Compound  Symmetry  System  Theory  Remark  Result  lab value
PaAuIn  F-43m  -  r2SCAN meta-GGA  -  largest atomic magnetic moment 0.91 μB; magnetisation μ_0M 0.00 T; energetic preference for ferromagnetism over the lowest-lying alternative ordering -6 meV per magnetic atom  -
LaYRu4Si4  Cmmm  -  r2SCAN meta-GGA  -  ρ 7.20 g/cc; signed distance to the hull of all other phases (positive above) 11 meV per atom; atomisation energy per atom 6.14 eV/atom; Fermi-level density of states 0.40 per eV per atom  -
PdCu5Sb3  Pmmn  -  r2SCAN meta-GGA  -  ΔH_f -0.1 eV/atom  -
CuC12As4N12F31  P1  (-112) surface  r2SCAN+rVV10  perhaps lowered by a distortion  surface energy γ 0.2 J m⁻²  -
Co3NiSi4  Pm  (010) facet  r2SCAN meta-GGA  -  surface energy γ 2.1 J m⁻²  -
TiFeNi4Al2  P4/mmm  -  r2SCAN meta-GGA  -  shear modulus G 71 GPa; elastic modulus 187 GPa  -
Ir2HfIn  I4/mmm  (213) facet  r2SCAN meta-GGA  -  electron work function 4.4 eV  -
NaTiS4  C2/c  -  r2SCAN+rVV10  -  ρ 2.41 g/cc; signed distance to the hull of all other phases (positive above) 135 meV per atom; atomisation energy per atom 4.07 eV/atom  -
Zn2GeS4  I-42m  (101) facet  r2SCAN meta-GGA  -  surface energy γ 0.4 J m⁻²  -
W2Mo7Se5S61  P1  (001) facet, against: water  r2SCAN+rVV10  -  semilocal IP 5.92 eV; χ (semilocal DFT) 4.00 eV  -
SnO2  Pbca  -  r2SCAN meta-GGA  -  ρ 6.60 g/cc; signed distance to the hull of all other phases (positive above) 62 meV per atom; atomisation energy per atom 4.75 eV/atom  SnO2 (P42/mnm): cohesive energy 4.76 eV per atom (heats of formation); SnO2 (cassiterite, P42/mnm): density 7 g/cm³ (synthetic)
La4Er2O9  C2/m  -  HSEsol  -  ΔH_f -3.7 eV/atom  -
ZnBe3Se4  Pmn21  (110) facet  r2SCAN+rVV10  -  surface energy γ 0.6 J m⁻²  -
Al4W3N8  P63/mmc  -  r2SCAN meta-GGA  -  B_0 302 GPa  -
Ba2CaTeO6  Fm-3m  -  r2SCAN meta-GGA  -  area-weighted mean surface energy from the Wulff construction 1.19 J m⁻²; Wulff shape flatness 1; elongation of the equilibrium morphology 1; sphericity Ψ of the equilibrium particle shape 0.97; formation energy at a particle size of 5 nm -2.493 eV/atom  -
V6O13  C2/m  -  r2SCAN meta-GGA  -  B_0 185 GPa  -
Y2ReO6  P42/mnm  -  r2SCAN meta-GGA  -  largest atomic magnetic moment 0.43 μB; magnetisation μ_0M 0.10 T; energetic preference for ferromagnetism over the lowest-lying alternative ordering 6 meV per magnetic atom  -
In3AsSe3  Pmn21  (001) surface  r2SCAN+rVV10  -  surface energy γ 0.6 J m⁻²  -
Cu2AgZn3  Immm  -  r2SCAN meta-GGA  -  ρ 8.84 g/cc; atomisation energy per atom 2.56 eV/atom; Fermi-level density of states 0.237 per eV per atom  -
Ba2Ga6Sn9Sb2  F-43m  (111) facet  r2SCAN+rVV10  may be polar  surface energy γ 0.8 J m⁻²  -
Th4Ge3Bi  R-3m  (01-18) facet  r2SCAN+rVV10  -  electron work function 3.7 eV  -
Tl2HfO3  P21/m  -  r2SCAN meta-GGA  -  ρ 8.41 g/cc; signed distance to the hull of all other phases (positive above) 63 meV per atom; atomisation energy per atom 5.35 eV/atom  -
KNa3Pb4Te2Se4  R-3m  -  r2SCAN+rVV10  -  volume 30 Å3/atom  -
Fe2Ti3O8  P43212  -  r2SCAN+U  -  ρ 4.18 g/cc; signed distance to the hull of all other phases (positive above) 25 meV per atom  -